Computed values

Calculations on Hf3Zr3CoIn2 in P-62m with MS2 (remark: doubtful: it includes the strain energy of another functional's geometry) yield a mixing energy relative to Zr6CoIn2 and Hf6CoIn2 in the P-62m structure of 30.54 meV atom⁻¹.